Computed values

4H-silicon carbide, F atom occupying a C lattice site, 4H polytype, off-center F on the hexagonal C site, charge state -1, free-carrier scattering neglected, defect concentration 1×10²⁰ cm⁻³, directionally averaged; PBEsol (partly with r2SCAN force constants) + T-matrix and Boltzmann transport (remark: the same calculation in r2SCAN missed its lab check on dopants that give free carriers; the defect's scattering is probably a little low; from a small supercell, whose images affect the defect strongly); reduction of the lattice thermal conductivity at 300 K 66 %; added thermal resistivity at 300 K 4.5 m K/kW